Within vdW-DF3-opt1, infinite-layer CaCuO2 is found to have a volume of 11.5 Å³ per atom.